First-principles data

compound, case, theory, remark, result
(1̄11) face of bare monoclinic HfO₂, "ordered monolayer of the carboxylic acid C11H5F17O2 (R-COOH → RCOO* + H*, R = 1H,1H,2H,2H-perfluorodecyl, H* on a surface anion)", optB88-vdW on rev-vdW-DF2 geometries, "not checked against measurements; a small difference, which magnifies errors", reaction energy per additional molecule as coverage goes from 2.29 to 3.44 nm⁻² (negative if favourable) -3.2 eV
α-quartz SiO2(0001) with 9.7 geminal silanols per nm², "ordered monolayer of the silanetriol C11H26O4Si (O-H* + R-Si(OH)3 → O-Si(OH)2R* + H2O, R = 11-hydroxyundecyl)", rev-vdW-DF2, "not checked against measurements; the silanes aren't cross-linked; a small difference, which magnifies errors; at one density or more, includes a rearrangement of the surface", reaction energy per additional molecule as coverage goes from 3.25 to 4.87 nm⁻² (negative if favourable) -1.4 eV
bare Mo(110), "inhibitor layer of hexafluoroacetylacetone (enol) (bound by Hhfac → C5HO2F6* + ½ H2), 1.54 nm² cell", rev-vdW-DF2//r²SCAN+rVV10, r2SCAN+rVV10 missed its lab check on layers' densities and losses, stepwise reaction energy per added molecule for a coverage increase from 0 to 0.7 molecules/nm² -3.86 eV; stepwise reaction energy per added molecule for a coverage increase from 0.7 to 1.3 molecules/nm² -3.85 eV; stepwise reaction energy per added molecule for a coverage increase from 1.3 to 2 molecules/nm² -3.35 eV; stepwise reaction energy per added molecule for a coverage increase from 2 to 2.6 molecules/nm² -2.30 eV; stepwise reaction energy per added molecule for a coverage increase from 2.6 to 3.3 molecules/nm² 2.00 eV
pristine α-Al₂O₃(0001), "ordered monolayer of the sulfonic acid C18H38O3S (R-SO3H → RSO3* + H*, R = octadecyl, H* on a surface anion)", rev-vdW-DF2, "not checked against measurements; a small difference, which magnifies errors", reaction energy per additional molecule as coverage goes from 2.56 to 3.41 nm⁻² (negative if favourable) -4.7 eV; reaction energy per additional molecule as coverage goes from 3.41 to 5.11 nm⁻² (negative if favourable) -2.5 eV
(0001) face of bare ruthenium, "ordered monolayer of the alkyne C6H10 (R-C≡CH → RCC* + ½ H2, R = butyl)", BEEF-vdW on rev-vdW-DF2 geometries, "not checked against measurements; a small difference, which magnifies errors", reaction energy per additional molecule as coverage goes from 3.97 to 4.54 nm⁻² (negative if favourable) -1.1 eV; reaction energy per additional molecule as coverage goes from 4.54 to 5.29 nm⁻² (negative if favourable) -2.5 eV
(111) face of bare copper, "ordered monolayer of the carboxylic acid C9H18O2 (R-COOH → RCOO* + ½ H2, R = octyl)", r²SCAN+rVV10 on rev-vdW-DF2 geometries, "not checked against measurements; a small difference, which magnifies errors", reaction energy per additional molecule as coverage goes from 3.64 to 4.55 nm⁻² (negative if favourable) -1.5 eV; reaction energy per additional molecule as coverage goes from 4.55 to 5.21 nm⁻² (negative if favourable) -1.4 eV
bare tungsten(110), "inhibitor layer of methoxytrimethylsilane (bound by SiMe3(OMe) → SiC4H11O* + ½ H2), 1.48 nm² periodic slab model", r²SCAN+rVV10, this method missed its lab check on layers' densities and losses, stepwise reaction energy per added molecule for a coverage increase from 0 to 0.7 molecules/nm² -1.34 eV; stepwise reaction energy per added molecule for a coverage increase from 0.7 to 1.3 molecules/nm² -1.18 eV